Formula & Case & Functional & Remark & Result \\
\hline
low-density a-InGaZnO$_4$ model with ρ = 5.24 g·cm⁻³ & O atom (bonded to 1 In and 2 Ga; 2.55 Å from the defect) at an O vacancy with one H 2.1 Å away (charge -1; as H on metal; the missing O was bonded to 2 Ga and 1 Zn; the metals nearest to the vacant site are Ga at 1.4 Å, Ga at 1.4 Å, Zn at 1.9 Å, Ga at 3.8 Å and In at 3.8 Å) & r2SCAN & such values missed their lab check; a learned potential made the glass; metals trap two of the electrons, and in HSE06 such forms are almost never as stable as charge +1 & quadrupole coupling C_Q of ¹⁷O 5.13 MHz; field-gradient asymmetry η 0.36 \\
amorphous In-Ga-Zn oxide (In:Ga:Zn = 4:1:1) & O atom (bonded to 3 In and 1 Zn at 1.93 to 2.29 Å), defect-free, quenched sample 6 & r2SCAN & such values missed their lab check; a learned potential made the glass & quadrupole coupling C_Q of ¹⁷O -2.25 MHz; field-gradient asymmetry η 0.45 \\
Na on Mo's site in amorphous MoN & mean over sites & RPBE on r²SCAN geometries & not checked against measurements; a learned potential made the glass & substitution energy (against bulk Na and bulk Mo) 1.19 eV \\
InGaZnO$_4$ (space group R3m) doped with 1.4×10²¹ cm⁻³ I on 2.78% of the O sites & Ga and Zn in separate layers, periodic neutral dopants, site beside 1 Ga and 3 Zn, undoped r2SCAN lattice, no SOC & HSE06 on r²SCAN geometries & not checked against measurements & Fermi level above the conduction band edge (undoped host with as many electrons in rigid bands) 1.329 eV; density of states at the Fermi level (undoped host with as many electrons in rigid bands) 2e+21 per eV per cm³ \\